Computed values

GeS2 (I-42d) (+3% uniaxial strain along [001], other dimensions held) was studied in RS-DDH, where its calculated band gap equals 4.15 eV. In experiments on unstrained GeS2 (amorphous), the optical gap is 3.07 eV (298 K, Tauc gap). Within HSE06 hybrid DFT, Eu3MgPt4 (P4/mmm, no. 123) is found to have a calculated band gap of 0.00 eV. ordered Hf1.5Zr0.5N2O (Amm2, no. 38) was studied in HSE06 hybrid DFT, where its calculated band gap equals 2.91 eV. Ba3Sr3Pb2SbGe3 (C2, no. 5) was studied in HSE06 hybrid DFT, where its calculated band gap equals 0.00 eV. Within HSE06 hybrid DFT, ordered Sr2Si0.5Ge0.5O4 (Cmmm, no. 65) is found to have a calculated band gap of 5.14 eV. Ta2GaCl6 (C2/m, no. 12) (-0.5% biaxial strain in the (001) plane) was studied in DFT-LDA, where its calculated band gap equals 0.00 eV. ZrPt2Ga (P42/mmc, no. 131) was studied in HSE06 hybrid DFT, where its calculated band gap equals 0.00 eV. TaMnCu6 (P4/mmm, no. 123) (on the lattice of TaMnNi6) was studied in rVV10, where its calculated band gap equals 0.00 eV. Ag2CaSiS4 (Pmn21, no. 31) (-1.5% biaxial strain in the (001) plane) was studied in r2SCAN meta-GGA, where its calculated band gap equals 2.29 eV. Within mBJ, Sr2HgAsSb (Cmc21) is found to have a calculated band gap of 0.45 eV. Pb3CdSe4 (P4/mmm, no. 123) was studied in HSE06 hybrid DFT, where its calculated band gap equals 0.45 eV. Within DFT-LDA, Co2PtPdNi4 (Pmm2, no. 25) is found to have a calculated band gap of 0.00 eV.